{"compound": "Mg3SSe2", "space_group": "#6", "method": "PET-OMAD-S+D3(BJ) (machine-learned potential)", "shear modulus (Hill average) [GPa]": 11.95, "Young's modulus (Hill average) [GPa]": 33.28, "highest zone-centre vibration of the computed cell [cm⁻¹]": 353.3, "energy of mixing from MgSe and MgS in the R3m structure [meV/atom]": 4.746, "Poisson's ratio (Hill average)": 0.392, "longitudinal speed of sound in a polycrystal [km/s]": 4.720}
{"compound": "PtZn3", "space_group": "#139", "method": "hybrid DFT (HSE06)", "density of states within about 0.2 eV of the Fermi level [states/eV per atom]": 0.237}
{"compound": "cesium nickel bromide", "space_group": "#194", "system": "neutral Br vacancy, 30-atom cell, from the pure elements", "method": "GAM", "remark": "doubtful: it includes the strain energy of another functional's geometry", "formation energy [eV]": 1.09}
{"compound": "Rh3Pd", "space_group": "P4/mmm", "system": "(110) surface, 7.6 Å film", "method": "hybrid DFT (HSE06)", "remark": "doubtful", "density of states within about 0.2 eV of the Fermi level [states/eV per atom]": 1.205}
{"compound": "YPo", "space_group": "Fm-3m", "system": "(001) surface, 15.6 Å film", "method": "DFT (r2SCAN)", "density of states within about 0.2 eV of the Fermi level [states/eV per atom]": 0.379}
{"compound": "niobium nitride(110) surface", "space_group": "#109", "system": "5.1 Å film", "method": "hybrid DFT (HSE06)", "electron affinity [eV]": 2.46}
{"compound": "scandium monotelluride", "space_group": "#194", "system": "S substituting for Te (site 2 of 2), 6.25% S", "method": "optB88-vdW", "remark": "doubtful: the average over energy may be far from the value at the Fermi level itself, and can even change the other way", "density of states within about 0.4 eV of the Fermi level [states/eV per atom]": 0.731}
{"compound": "Hg4Se4TeZn", "space_group": "#44", "method": "Stillinger-Weber (force field)", "remark": "without LO-TO splitting", "highest zone-center phonon [cm⁻¹]": 298}
{"compound": "Pd6SnTe2(10-10) surface", "space_group": "#189", "system": "19.3 Å film", "method": "DFT (PBEsol)", "density of states within about 0.2 eV of the Fermi level [states/eV per atom]": 0.453}
{"compound": "Ti4WAl2C3", "space_group": "R3m", "system": "neutral Al-on-W antisite, 40-atom cell", "method": "DFT (LDA)", "density of states within about 0.4 eV of the Fermi level [states/eV per atom]": 0.369}
{"compound": "Zn4S3Te", "space_group": "Amm2", "system": "Se substituting for Te, 1 in 4", "method": "DD-PBE0", "theoretical widest gap near the Fermi level [eV]": 2.059, "theoretical gap between filled and empty levels [eV]": 2.059}
{"compound": "Pt3S2Se6V", "space_group": "#6", "system": "2D form, 1 layer", "method": "r²SCAN+D3(BJ)", "electron affinity [eV]": 5.19}